Computed values

amorphous oxide of In and Zn in the atomic ratio 1:3, Zn atom (bonded to 4 O; 3.23 Å from the defect) at interstitial H (charge -1; as a hydroxyl; nearest metals Zn at 2.4 Å, Zn at 2.9 Å, In at 2.9 Å, Zn at 2.9 Å and In at 3.0 Å) | LAK on r2SCAN geometries (remark: such values missed their lab check; a learned potential made the glass; it may ionize in a larger cell; metals trap two of the electrons, and in HSE06 such forms are almost never as stable as charge +1; includes a lasting rearrangement of the glass) | C_Q(⁶⁷Zn): 26.4 MHz
second transition state in the aqueous cleavage of the Si-N bond of Si(CH3)3-NHSiH3 (a cluster model of SiCN) by two HF, 3 further explicit waters, etchant at 1 mol/L, its parts already together, associative path; at this point: Si-N breaks | ωB97M-V/SMD//B3LYP-D4 | Si-N WBO (bond to leaving group): 0.21 | intrinsic atomic orbital partial charge on the central silicon atom: 1.54 e | charge of the departing N atom in the intrinsic atomic orbital basis: -0.97 e
CO/α-quartz SiO2(10-10) with 7.6 vicinal Si–OH groups per nm², undissociated, 0.76 molecules/nm² | r2SCAN+rVV10 (remark: this method missed its lab check) | E_slab+ads − E_slab − E_ads,free: -0.20 eV
alpha-GaN, Sc_Ga–V_Ga, charge -2, spin 1/2, about C1 symmetry, nucleus: Ga with 4 N at 1.92 to 1.96 Å, 1.92 Å from the atom with the most spin, the higher in isotropic coupling's size of 2 such | DD-PBE0 on HSE06 geometries | ⁶⁹Ga quadrupole coupling constant: 14.0 MHz | integrated spin magnetization in the atom's Voronoi volume: -0.004 electrons